[r²SCAN] Ga3AsS3 (Cm): stiffness matrix element C11 = 94.4 GPa, stiffness matrix element C12 = 10.7 GPa, stiffness matrix element C13 = 19.7 GPa, stiffness matrix element C22 = 116 GPa, stiffness matrix element C23 = 27.1 GPa, stiffness matrix element C33 = 88.2 GPa
[r2SCAN+rVV10] monoclinic BaPt₂BiSb (P2₁/m): absorption cross section per particle volume (C_abs/V) for a small sphere immersed in water, 400 to 700 nm = 21 μm²/μm³, absorption cross section per particle volume (C_abs/V) for a small sphere immersed in water, 700 to 1350 nm = 7.3 μm²/μm³
[r²SCAN] hexagonal LaYRh₄In₂ (P6̄m2): ω_p = 3.44 eV, rms electron group velocity at E_F = 4.28 ×10⁵ m/s, product of electrical resistivity ρ and carrier mean free path λ = 19.9 ×10⁻¹⁶ Ω m², lowest plasma frequency ω_p = 2.95 eV, plasma frequency along the direction where it is highest = 3.67 eV, resistivity scaling figure of merit ρλ for the best axis = 18.8 ×10⁻¹⁶ Ω m²
[HSE06] monoclinic Zr₄CON₂ (P2/m): computed energy gap = 0.0 eV
[r2SCAN+U] monoclinic SrCa₂VF₈ (P2/m): effective density of states in the valence band at 300 K = 5.4e+20 cm^-3, E(VB) − E(VB−1) in the spin channel of the valence-band maximum = 0.50 eV
[r²SCAN] monoclinic Na₄Mn₃CrS₈ (C2/m): site-resolved magnetic moment (Cr) = -2.70 μB
[r²SCAN] tetragonal DyNi₂P₂ (I4/mmm): interband imaginary permittivity ε″ at 3 eV = 12, interband imaginary permittivity ε″ at 5 eV = 7.6
[r2SCAN+rVV10] CsSbCl4 (C2/m): b-axis hole effective mass = 0.90 m_e, hole effective mass along the a axis = 17 m_e